r²SCAN+rVV10//rev-vdW-DF2 gives single-atom Cl adsorbate on the Co(0001) facet (remark: the same calculation in rev-vdW-DF2 missed its lab check) an adsorption energy (negative values indicate binding) of -4.02 eV and a formation energy (reference species: HCl(g), H$_2$(g)) of -1.75 eV.
HSE06-D3//r²SCAN+rVV10 predicts that InMe3 adsorbed on hydroxylated rutile SnO2(110), with 4.7 terminal OH and 4.7 bridging OH per nm² (molecular adsorption, coverage 0.78 nm⁻²) (remark: not checked against measurements; depends on the slab's thickness; at best metastable, as a reacted form is lower in r2SCAN+rVV10) has an E$_{ads}$ (negative for stable adsorption) of -0.92 eV.
RPBE//rev-vdW-DF2 gives N$_2$* on Mo(321) (remark: the same calculation in rev-vdW-DF2 missed its lab check) an adsorption energy (negative values indicate binding) of -0.99 eV and a formation energy (reference species: NH$_3$(g), H$_2$(g)) of 0.62 eV.
rev-vdW-DF2//r²SCAN+rVV10 gives acetic acid adsorbed on bare bixbyite Y2O3(111) (coverage 0.52 per nm², intact) (remark: at best metastable, as a reacted form is lower in r2SCAN+rVV10) an E$_{ads}$ (negative for stable adsorption) of -1.37 eV.
ωB97M-V//r²SCAN+rVV10 predicts that TiCl$_4$ on aminated m-HfO$_2$(001) (3.8 bridging NH$_2$ and 3.8 bridging OH per nm²) (molecular adsorption, coverage 0.95 nm⁻²) (remark: not checked against measurements; the surface is metastable, as it has a lower form) has an E$_{ads}$ (negative for stable adsorption) of -2.04 eV.
RPBE//rev-vdW-DF2 predicts that HMe-amd adsorbed on Cu(111) (HMe-amd: N,N'-dimethylacetamidine) (remark: the same calculation in rev-vdW-DF2 missed its lab check) has an adsorption energy (negative values indicate binding) of 0.10 eV and a ΔE$_f$ (vs. CH$_4$(g), NH$_3$(g), H$_2$(g)) of 5.42 eV.
RPA+rSE@PBEsol//r²SCAN+rVV10 predicts that AlMe3 adsorbed on bare bixbyite In2O3(111) (molecular adsorption, coverage 0.56 nm⁻²) (remark: not checked against measurements; counts from the monomer, though the vapour can be largely dimers; at best metastable, as a reacted form is lower in r2SCAN+rVV10) has an E$_{ads}$ (negative for stable adsorption) of -2.20 eV.
r²SCAN+rVV10 gives atomic H adsorbed on amorphous Al2O3 with 7.2 F per nm² (coverage of 0.90 nm⁻²) (remark: not checked against measurements; one small patch, and a learned potential made the glass; the surface is metastable, as it has a lower form) an E$_{ads}$ (negative for stable adsorption) of -0.88 eV and a ΔE$_{ads}$ relative to ½ H$_2$(g) of 1.45 eV.
r²SCAN+rVV10 gives SiCl4 adsorbed on Pt(111), with a quarter layer of O in fcc hollows (2×2) (coverage 0.94 per nm², intact) (remark: not checked against measurements; partly dissociated, with a bond stretched by over 18%; at best metastable, as a reacted form is lower in r2SCAN+rVV10; a bond of the surface opens) an E$_{ads}$ (negative for stable adsorption) of -0.70 eV.
r²SCAN+rVV10//rev-vdW-DF2 gives AlH$_2$(N(CH$_3$)$_2$)/Al$_3$Sc(111) (Al/Sc termination) (remark: the same calculation in rev-vdW-DF2 missed its lab check) an adsorption energy (negative values indicate binding) of -2.19 eV and a formation energy ΔE$_f$ with respect to solid aluminum and gaseous CH$_4$, NH$_3$ and H$_2$ of 0.56 eV.
optB88-vdW//rev-vdW-DF2 gives H2 adsorbed on Al-terminated RuAl(100) precovered with 1.9 tmm per nm² (1.07 nm² cell, tmm: trimethylenemethane) (remark: the same calculation in rev-vdW-DF2 missed its lab check on clean surfaces) an adsorption energy (negative values indicate binding) of -0.09 eV and a change in adsorption energy relative to the clean surface (positive = weaker binding) of -0.03 eV.
rev-vdW-DF2 predicts that Al/Ni-terminated NiAl(110) with adsorbed AlI$_3$ (remark: this method missed its lab check) has an adsorption energy (negative values indicate binding) of -2.06 eV and an energy of formation from Al(s), HI(g) and H$_2$(g) of -4.77 eV.
HSE06-D3//r²SCAN+rVV10 predicts that benzaldehyde adsorbed on hydroxylated anatase TiO2(001), with 4.7 terminal OH per nm² (coverage 0.78 per nm², intact) (remark: not checked against measurements; the real surface's reconstruction is left out) has an E$_{ads}$ (negative for stable adsorption) of -1.07 eV.
vdW-DF2 gives adsorbed H$_2$O$_2$ on the NH-terminated TiN(111) surface, with NH groups occupying all of the next N positions (molecular adsorption, coverage 1.08 nm⁻²) (remark: not checked against measurements; an idealized termination; at best metastable, as a reacted form is lower in r2SCAN+rVV10) an E$_{ads}$ (negative for stable adsorption) of -0.34 eV.
r²SCAN+rVV10 gives Si(OEt)4 adsorbed on Si(100)-(2×1), with one NH2 and one H on each dimer, and every NH2 on the same side of the row (molecular adsorption, coverage 0.85 nm⁻²) (remark: not checked against measurements) an E$_{ads}$ (negative for stable adsorption) of -0.75 eV.
RPBE//rev-vdW-DF2 gives Al(iPr-amd)Cl2 adsorbed on Al-terminated θ-CuAl2(001) (iPr-amd: N,N'-diisopropylacetamidinate) (remark: the same calculation in rev-vdW-DF2 missed its lab check) an adsorption energy (negative values indicate binding) of 1.07 eV and a ΔE$_f$ (vs. Al(s), CH$_4$(g), NH$_3$(g), HCl(g), H$_2$(g)) of 6.03 eV.
RPBE//rev-vdW-DF2 predicts that Hf/N-terminated HfN(100) with adsorbed C$_2$H$_6$ (remark: the same calculation in rev-vdW-DF2 missed its lab check; the program warned about an electronic state) has an adsorption energy (negative values indicate binding) of 0.17 eV and a formation energy (reference species: CH$_4$(g), H$_2$(g)) of 0.99 eV.
CCSD(T)-corrected RPA+rSE//r²SCAN+rVV10 predicts that HCl adsorbed on amorphous SiO2 with 4.1 OH per nm² (coverage 0.69 per nm², intact) (remark: not checked against measurements; one small patch, and a learned potential made the glass; the surface is metastable, as it has a lower form) has an E$_{ads}$ (negative for stable adsorption) of -0.39 eV.
rev-vdW-DF2 gives the adsorbate cyclo[CH$_2$CH$_2$CH$_2$CHCH] on a RhAl(110) slab with Al and Rh both in the terminating layer (remark: this method missed its lab check) an adsorption energy (negative values indicate binding) of -1.20 eV and a formation energy (reference species: CH$_4$(g), H$_2$(g)) of 3.61 eV.
RPBE-D3//r²SCAN+rVV10 predicts that C$_2$H$_4$ adsorbed on β-Si$_3$N$_4$(0001) carrying 6.0 F atoms and 6.0 NH groups per square nanometre (molecular adsorption, coverage 0.67 nm⁻²) (remark: not checked against measurements) has an E$_{ads}$ (negative for stable adsorption) of -0.28 eV.
rev-vdW-DF2//r²SCAN+rVV10 predicts that iPrOH adsorbed on bare Ge(100), with buckled dimers (p(2×2)) (molecular adsorption, coverage 0.78 nm⁻²) (remark: the same calculation in r2SCAN+rVV10 missed its lab check) has an E$_{ads}$ (negative for stable adsorption) of -0.83 eV.
RPA+rSE@PBEsol//r²SCAN+rVV10 predicts that SiMe3(NMe2) adsorbed on bare monoclinic ZrO2(-111) (molecular adsorption, coverage 0.75 nm⁻²) (remark: not checked against measurements) has an E$_{ads}$ (negative for stable adsorption) of -1.38 eV.
vdW-DF2 gives clean c-TaN(100) substrate, distorted, after B$_2$H$_6$ adsorption (molecular adsorption, coverage 0.65 nm⁻²) (remark: the same calculation in r2SCAN+rVV10 missed its lab check; the thin slab distorts; the surface is metastable, as it has a lower form; at best metastable, as a reacted form is lower in r2SCAN+rVV10) an E$_{ads}$ (negative for stable adsorption) of -0.35 eV.
r²SCAN+rVV10//rev-vdW-DF2 gives WOBr$_3$* on W(110) (remark: the same calculation in rev-vdW-DF2 missed its lab check; a bond is so stretched that an adsorbate may be little more than its pieces; some starts fell apart, so it may be short-lived) an adsorption energy (negative values indicate binding) of -5.78 eV and a formation energy ΔE$_f$ with respect to solid tungsten and gaseous HBr, H$_2$O and H$_2$ of -6.19 eV.
HSE06-D3//r²SCAN+rVV10 gives Si2H6 adsorbed on a free monolayer of MoS2, with one top S in 16 missing (coverage 0.72 per nm², intact) (remark: not checked against measurements; at best metastable, as a reacted form is lower in r2SCAN+rVV10) an E$_{ads}$ (negative for stable adsorption) of -0.56 eV.
ωB97M-V//r²SCAN+rVV10 gives SiF4 adsorbed on bare amorphous InGaZnO4 (coverage 0.86 per nm², intact) (remark: not checked against measurements; one small patch, and a learned potential made the glass) an E$_{ads}$ (negative for stable adsorption) of -2.04 eV.
rev-vdW-DF2//r²SCAN+rVV10 predicts that NEt3 adsorbed on Si0.5Ge0.5(100)-(2×1), with one H on each dimer atom (molecular adsorption, coverage 0.82 nm⁻²) (remark: not checked against measurements; one random arrangement of the alloy) has an E$_{ads}$ (negative for stable adsorption) of -0.41 eV.
optB88-vdW//rev-vdW-DF2 gives Al/Co-terminated CoAl(110) with adsorbed AlH(CH$_3$)$_2$ (remark: the same calculation in rev-vdW-DF2 missed its lab check; some starts fell apart, so it may be short-lived) an adsorption energy (negative values indicate binding) of -2.49 eV and an energy of formation from Al(s), CH$_4$(g) and H$_2$(g) of -0.88 eV.
r²SCAN+rVV10//rev-vdW-DF2 predicts that CH2NH adsorbed on Mo/Si-terminated tetragonal MoSi2(110) (remark: the same calculation in rev-vdW-DF2 missed its lab check) has an adsorption energy (negative values indicate binding) of -2.39 eV and a ΔE$_f$ (vs. CH$_4$(g), NH$_3$(g), H$_2$(g)) of 0.30 eV.
RPBE-D3//r²SCAN+rVV10 gives TiCl$_4$ adsorbed on the clean GaP(110) surface (molecular adsorption, coverage 0.80 nm⁻²) (remark: the same calculation in r2SCAN+rVV10 missed its lab check) an E$_{ads}$ (negative for stable adsorption) of -0.92 eV.
r²SCAN+rVV10 gives adsorption structure of NH$_3$ on bare, non-hydroxylated β-Mo$_2$N(001) (molecular adsorption, coverage 0.69 nm⁻²) (remark: this method missed its lab check; the surface is metastable, as it has a lower form) an E$_{ads}$ (negative for stable adsorption) of -1.30 eV.
rev-vdW-DF2 predicts that bromine adatom on the aluminum-terminated Al$_3$Ti(110) surface (remark: this method missed its lab check) has an adsorption energy (negative values indicate binding) of -3.22 eV and a formation energy (reference species: HBr(g), H$_2$(g)) of -1.54 eV.